Calculated properties

Within hybrid DFT (HSE06), palladium-site beryllium (next to 2 Pd and 8 Ti) in Ti-Pd compound Ti3Pd5 in P4/mmm, #123 (x_Be = 5%) is found to have an electronic DOS in a window of about ±0.4 eV centered on the Fermi energy of 0.462 states/eV per atom. Within DFT (PBEsol), C49 ZrSi2 is found to have an electronic DOS in a window of about ±0.4 eV centered on the Fermi energy of 0.267 states/eV per atom. Arsenic-site germanium (next to 6 Zr) in ordered Hf0.25Zr0.75Sb0.5As0.5 in P3m1, #156 (sublattice concentration 1/8) was studied in DFT (PBEsol), where its electronic DOS in a window of about ±0.4 eV centered on the Fermi energy equals 0.347 states/eV per atom. Neutral boron at an interstitial site in molybdenum silicide MoSi in P4/nmm, #129 (32-site supercell) was studied in DFT (PBEsol), where its electronic DOS in a window of about ±0.4 eV centered on the Fermi energy equals 0.368 states/eV per atom. Within WC, the Y-Zr-Al compound YZr3Al8 in P3m1, #156 is found to have an electronic DOS in a window of about ±0.4 eV centered on the Fermi energy of 0.426 states/eV per atom. A neutral Pt-on-Ge antisite (site 1 of 3) in Ca2Pt3AgGe4 in P-4m2 (30-atom cell) was studied in DFT (PBEsol), where its electronic DOS in a window of about ±0.4 eV centered on the Fermi energy equals 0.472 states/eV per atom. Within HISS, Mn substituting for V (next to 1 Al, 7 Cr and 6 V) in V6Cr5Al in C2/m (1 in 12) is found to have an electronic DOS in a window of about ±0.4 eV centered on the Fermi energy of 0.501 states/eV per atom. Si substituting for C (site 3 of 3) in TaNbW2C3 in R3m (1 in 12) was studied in rev-vdW-DF2, where its electronic DOS in a window of about ±0.4 eV centered on the Fermi energy equals 0.440 states/eV per atom. Within DFT (PBEsol), a neutral La vacancy in MgLa2Pt3Sn4 in P-4m2 (30-atom cell) is found to have an electronic DOS in a window of about ±0.4 eV centered on the Fermi energy of 0.485 states/eV per atom. Cobalt-site palladium (site 2 of 3) in cobalt nickel silicide Co3NiSi2 in Pmn2_1, #31 (sublattice concentration 1/12) was studied in DFT (r2SCAN), where its electronic DOS in a window of about ±0.4 eV centered on the Fermi energy equals 0.478 states/eV per atom, its degree of spin polarisation around EF equals -26.40 %, its net μ_spin per cell equals 9.165 Bohr magnetons and its maximum atom-resolved spin moment equals 1.152 Bohr magnetons. Within DFT (PBEsol), Ba2PtZn3Ga4 in P-4m2 is found to have an electronic DOS in a window of about ±0.4 eV centered on the Fermi energy of 0.506 states/eV per atom. Within DFT (r2SCAN), the Sc-Cu-Al compound ScCu9Al2 in C2/m, #12 is found to have an electronic DOS in a window of about ±0.4 eV centered on the Fermi energy of 0.446 states/eV per atom.